Calculated properties

Crystal  Symmetry  Case  Theory  Remark  Seebeck coefficient at 300 K (doping 1e+18 per cm³) [μV/K]  Seebeck coefficient at 300 K (doping 1e+19 per cm³) [μV/K]  Seebeck coefficient at 300 K (doping 1e+20 per cm³) [μV/K]  Seebeck coefficient at 300 K (doping 1e+21 per cm³) [μV/K]
CdLi2Sn  F-43m  electron carriers  r2SCAN+SOC  The undoped crystal's own electrons and holes change the coefficient by 10 μV/K or more up to 10²⁰ per cm³ at 300 K, up to 10²⁰ at 600 K and up to 10²¹ at 900 K, and the second set's often at heavier doping and lower temperature too. Those values, of which some even have their sign reversed, hang on the overlap, and on giving electrons and holes the same relaxation time. r2SCAN can close a real gap. HSE06 gives these bands no gap  22  19  -12  -63